First-principles data

r2SCAN+D3(BJ) run on AlGa2BNP3 (space group Pm) finished: enthalpy of formation = -0.47 eV per atom